PET-OMat-S (machine-learned potential) predicts that Ti4Ru2NiAl9 intermetallic in P4mm has an elastic constant C44 of 83.19 GPa, a Poisson's ratio (Hill average) of 0.301, a longitudinal speed of sound in a polycrystal of 6.531 km/s, a transverse speed of sound in a polycrystal of 3.487 km/s and an elastic Debye temperature of 470.3 K.
PET-OMat-S (machine-learned potential) gives Eu4MgIn3 intermetallic in R-3m an elastic constant C44 of 13.43 GPa, a Poisson's ratio (Hill average) of 0.283, a longitudinal speed of sound in a polycrystal of 2.815 km/s, a transverse speed of sound in a polycrystal of 1.547 km/s and an elastic Debye temperature of 163.1 K.
SevenNet-l3i5 (machine-learned potential) gives the calcium yttrium selenide CaYSe2 in R-3m an elastic constant C44 of 38.49 GPa, a Poisson's ratio (Hill average) of 0.305, a longitudinal speed of sound in a polycrystal of 4.325 km/s, a transverse speed of sound in a polycrystal of 2.291 km/s and an elastic Debye temperature of 260.4 K.
DFT-HSE06 predicts that the beryllium manganese oxide BeMnO2 in I-42d (remark: not the ground state) has an elastic constant C44 of 107.9 GPa, a largest spin moment on one atom of 4.520 μB, a Poisson's ratio (Hill average) of 0.321, a longitudinal speed of sound in a polycrystal of 7.801 km/s, a transverse speed of sound in a polycrystal of 4.010 km/s and an elastic Debye temperature of 628.9 K.
DFT-PBEsol predicts that AgAuZnSiTe4 in I-4 has an elastic constant C44 of 25.06 GPa, a Poisson's ratio (Hill average) of 0.354, a longitudinal speed of sound in a polycrystal of 3.423 km/s, a transverse speed of sound in a polycrystal of 1.625 km/s and an elastic Debye temperature of 177.3 K.
SevenNet-0 (machine-learned potential) gives SrCrSi4O10 in P4/ncc an elastic constant C44 of 20.23 GPa, a Poisson's ratio (Hill average) of 0.325, a longitudinal speed of sound in a polycrystal of 6.365 km/s, a transverse speed of sound in a polycrystal of 3.244 km/s and an elastic Debye temperature of 447.4 K.
EAM (force field) predicts that FePd3Ni4 intermetallic in I4/mmm has an elastic constant C44 of 79.35 GPa, a Poisson's ratio (Hill average) of 0.354, a longitudinal speed of sound in a polycrystal of 4.628 km/s, a transverse speed of sound in a polycrystal of 2.198 km/s and an elastic Debye temperature of 315.6 K.
MACE-MPA-0 (machine-learned potential) predicts that Ag6Co intermetallic in R-3 has an elastic constant C44 of 24.55 GPa, a Poisson's ratio (Hill average) of 0.355, a longitudinal speed of sound in a polycrystal of 3.618 km/s, a transverse speed of sound in a polycrystal of 1.715 km/s and an elastic Debye temperature of 223.1 K.
SevenNet-0 (machine-learned potential) gives the strontium lutetium ruthenium oxide Sr2LuRuO6 in P4/mmm (remark: not the ground state) an elastic constant C44 of 24.28 GPa, a Poisson's ratio (Hill average) of 0.332, a longitudinal speed of sound in a polycrystal of 5.467 km/s, a transverse speed of sound in a polycrystal of 2.741 km/s and an elastic Debye temperature of 379.5 K.
MACE-MPA-0 (machine-learned potential) predicts that MoPd5Te in P4/mmm has an elastic constant C44 of 50.89 GPa, a highest zone-centre vibration of the computed cell of 180.8 cm⁻¹, a Poisson's ratio (Hill average) of 0.324, a longitudinal speed of sound in a polycrystal of 4.098 km/s, a transverse speed of sound in a polycrystal of 2.091 km/s and an elastic Debye temperature of 270.2 K.
PET-OMAD-S (machine-learned potential) predicts that the calcium copper selenide CaCu2Se2 in P-3m1 has an elastic constant C44 of 5.86 GPa and a Poisson's ratio (Hill average) of 0.383.
EAM (force field) gives CoPt3Fe12 in P4/mmm (remark: doubtful: it relaxed to a cell whose proportions differ from the given one's by over 8%) an elastic constant C44 of 128.8 GPa, a Poisson's ratio (Hill average) of 0.325, a longitudinal speed of sound in a polycrystal of 5.393 km/s, a transverse speed of sound in a polycrystal of 2.744 km/s and an elastic Debye temperature of 405.1 K.
PET-OMat-S (machine-learned potential) predicts that NdAuAl intermetallic in P-62m has an elastic constant C44 of 46.25 GPa, a Poisson's ratio (Hill average) of 0.336, a longitudinal speed of sound in a polycrystal of 3.660 km/s, a transverse speed of sound in a polycrystal of 1.820 km/s and an elastic Debye temperature of 214.9 K.
PET-OMat-S (machine-learned potential) gives CrPd2Rh in P4/mmm an elastic constant C44 of 118.7 GPa, a Poisson's ratio (Hill average) of 0.264, a longitudinal speed of sound in a polycrystal of 5.115 km/s, a transverse speed of sound in a polycrystal of 2.895 km/s and an elastic Debye temperature of 394.5 K.
MACE-MPA-0 (machine-learned potential) gives LaCoGeN in P4/nmm an elastic constant C44 of 62.50 GPa, a Poisson's ratio (Hill average) of 0.306, a longitudinal speed of sound in a polycrystal of 4.997 km/s, a transverse speed of sound in a polycrystal of 2.644 km/s and an elastic Debye temperature of 349.6 K.
PET-OMAD-S (machine-learned potential) gives the indium scandium aluminum nitride In2ScAl2N5 in I-4m2 an elastic constant C44 of 83.19 GPa, a Poisson's ratio (Hill average) of 0.319, a longitudinal speed of sound in a polycrystal of 6.943 km/s, a transverse speed of sound in a polycrystal of 3.577 km/s and an elastic Debye temperature of 506.1 K.
PBEsol+D3(BJ) predicts that the copper thallium sulfide CuTlS2 in P-4m2 has an elastic constant C44 of 28.79 GPa, a Poisson's ratio (Hill average) of 0.370, a longitudinal speed of sound in a polycrystal of 3.970 km/s, a transverse speed of sound in a polycrystal of 1.804 km/s and an elastic Debye temperature of 219.0 K.
PET-MAD-S 1.6 (machine-learned potential) gives ZnHgSeTe in P3m1 an elastic constant C44 of 15.39 GPa, a Poisson's ratio (Hill average) of 0.330, a longitudinal speed of sound in a polycrystal of 3.229 km/s, a transverse speed of sound in a polycrystal of 1.627 km/s and an elastic Debye temperature of 176.9 K.
MACE-MPA-0 (machine-learned potential) predicts that MgLuPd4In2 intermetallic in R-3m has an elastic constant C44 of 21.09 GPa, a Poisson's ratio (Hill average) of 0.386, a longitudinal speed of sound in a polycrystal of 3.680 km/s, a transverse speed of sound in a polycrystal of 1.585 km/s and an elastic Debye temperature of 203.4 K.
PET-MAD-S 1.6 (machine-learned potential) predicts that RaNiCl6 in R-3m (on the lattice of RaPdCl6) has an elastic constant C44 of 12.42 GPa, a Poisson's ratio (Hill average) of 0.259, a longitudinal speed of sound in a polycrystal of 2.941 km/s, a transverse speed of sound in a polycrystal of 1.678 km/s and an elastic Debye temperature of 184.9 K.
PET-OMat-S (machine-learned potential) gives the magnesium rhodium palladium germanide Mg4RhPdGe2 in P-6m2 an elastic constant C44 of 44.43 GPa, a Poisson's ratio (Hill average) of 0.259, a longitudinal speed of sound in a polycrystal of 5.267 km/s, a transverse speed of sound in a polycrystal of 3.004 km/s and an elastic Debye temperature of 379.8 K.
SevenNet-0 (machine-learned potential) predicts that CoRh4 in I4/m has an elastic constant C44 of 105.7 GPa, a Poisson's ratio (Hill average) of 0.377, a longitudinal speed of sound in a polycrystal of 5.425 km/s, a transverse speed of sound in a polycrystal of 2.412 km/s and an elastic Debye temperature of 339.1 K.
MACE-MPA-0 (machine-learned potential) predicts that MgScTa intermetallic in I4mm has an elastic constant C44 of 46.80 GPa, a Poisson's ratio (Hill average) of 0.351, a longitudinal speed of sound in a polycrystal of 3.768 km/s, a transverse speed of sound in a polycrystal of 1.805 km/s and an elastic Debye temperature of 219.5 K.
MACE-MPA-0 (machine-learned potential) gives V4NbCN4 in R3m an elastic constant C44 of 103.2 GPa, a Poisson's ratio (Hill average) of 0.351, a longitudinal speed of sound in a polycrystal of 7.991 km/s, a transverse speed of sound in a polycrystal of 3.830 km/s and an elastic Debye temperature of 613.5 K.
SevenNet-0 (machine-learned potential) gives the rubidium thallium scandium selenide RbTlSc2Se4 in P-6m2 (using the RbTlSc2S4 cell parameters) an elastic constant C44 of 33.04 GPa, a Poisson's ratio (Hill average) of 0.348, a longitudinal speed of sound in a polycrystal of 4.196 km/s, a transverse speed of sound in a polycrystal of 2.028 km/s and an elastic Debye temperature of 234.4 K.
PET-MAD-S 1.6 (machine-learned potential) gives CdSiBr6 in R-3 an elastic constant C44 of 12.50 GPa, a Poisson's ratio (Hill average) of 0.292, a longitudinal speed of sound in a polycrystal of 3.137 km/s, a transverse speed of sound in a polycrystal of 1.701 km/s and an elastic Debye temperature of 188.2 K.
PET-MAD-S 1.6 (machine-learned potential) predicts that Ti2WAl2 in P4/mbm has an elastic constant C44 of 120.5 GPa and a Poisson's ratio (Hill average) of 0.270.
PET-OMat-S (machine-learned potential) gives the iron iridium gallium germanide Fe4Ir2GaGe in P-4m2 an elastic constant C44 of 94.66 GPa, a Poisson's ratio (Hill average) of 0.349, a longitudinal speed of sound in a polycrystal of 4.581 km/s, a transverse speed of sound in a polycrystal of 2.204 km/s and an elastic Debye temperature of 313.0 K.
PET-OMat-S (machine-learned potential) predicts that the gold gallium sulfide AuGaS2 in P42/m (using the AuAlS2 cell parameters) has an elastic constant C44 of 5.72 GPa, a Poisson's ratio (Hill average) of 0.241, a longitudinal speed of sound in a polycrystal of 1.951 km/s, a transverse speed of sound in a polycrystal of 1.140 km/s and an elastic Debye temperature of 122.0 K.
PET-OMat-S (machine-learned potential) predicts that ZrTiZnGa intermetallic in I-4m2 has an elastic constant C44 of 79.91 GPa, a Poisson's ratio (Hill average) of 0.321, a longitudinal speed of sound in a polycrystal of 4.951 km/s, a transverse speed of sound in a polycrystal of 2.544 km/s and an elastic Debye temperature of 328.5 K.
SevenNet-0 (machine-learned potential) predicts that the lanthanum iridium gallium germanide La2Ir4GaGe3 in P-4m2 has an elastic constant C44 of 21.32 GPa, a Poisson's ratio (Hill average) of 0.424, a longitudinal speed of sound in a polycrystal of 3.702 km/s, a transverse speed of sound in a polycrystal of 1.345 km/s and an elastic Debye temperature of 170.1 K.
MACE-MPA-0 (machine-learned potential) gives the potassium silver manganese chloride KAgMnCl6 in P312 an elastic constant C44 of 4.44 GPa, a Poisson's ratio (Hill average) of 0.318, a longitudinal speed of sound in a polycrystal of 2.607 km/s, a transverse speed of sound in a polycrystal of 1.345 km/s and an elastic Debye temperature of 144.3 K.